First-principles data

[DFT-HSE06] SrCa2Te3 (P-3m1), P_Te (next to 6 Ca), dopant: P, 8.33% (remark: doubtful: differences from other cells or methods may come from unequal k-meshes, smearings or other settings): largest spin moment on one atom = 0.631 μB
[DFT-PBEsol] α-Cs2CdI4 (P21/m), In_Cd, 1 out of 4: net spin moment of the cell = 1 μB, largest spin moment on one atom = 0.267 μB
[DFT-r2SCAN] CsCl-type CoSi (Pm-3m), Mo_Co, 1 out of 16: density of states within about 0.4 eV of the Fermi level = 0.286 states/eV per atom, spin polarisation near the Fermi level = -14.26 %, net spin moment of the cell = 12.68 μB, largest spin moment on one atom = 1.001 μB
[DFT-HSE06] ScRhIn5 (P4/mmm), V_Rh[0], supercell of 28 atoms: density of states within about 0.4 eV of the Fermi level = 0.322 states/eV per atom
[TM] Zr2CSi (Pmn21), (100)-oriented surface, 9.6 Å thick (remark: doubtful: it includes the strain energy of another functional's geometry): surface energy = 1.84 J/m2
[r2SCAN+rVV10] MnAu14Ge (Amm2), V_Au[0] (site 7 of 7), 32-atom cell, chemical potentials of the pure elements (remark: doubtful: it includes the strain energy of another functional's geometry): defect formation energy = 0.61 eV
[HSE03] Mg2CdN2 (I4/mmm), (110)-oriented surface, 4.4 Å thick: computed smallest direct gap = 1.274 eV
[DFT-r2SCAN] InCoF6 (R-3), Zn_In, 1 out of 4: net spin moment of the cell = 17 μB, largest spin moment on one atom = 3.317 μB
[DFT-PBEsol] Si11C (P3m1), B_C, 1 out of 4: density of states within about 0.4 eV of the Fermi level = 0.088 states/eV per atom
[OFR2] Nb4GaC2P (P-6m2), Sn_Ga, 1 out of 4 (remark: doubtful: it includes the strain energy of another functional's geometry): substitution energy = 0.37 eV
[BLYP] Cs2AuBr7 (I4/mmm), (100)-oriented surface, 4.0 Å thick: electron affinity = 4.69 eV
[DFT-HSE06] Y2Mn3FeSi4 (P-4m2), Ni_Fe, 1 out of 4: density of states within about 0.4 eV of the Fermi level = 0.288 states/eV per atom, spin polarisation near the Fermi level = -24.18 %, net spin moment of the cell = 53.55 μB, largest spin moment on one atom = 4.088 μB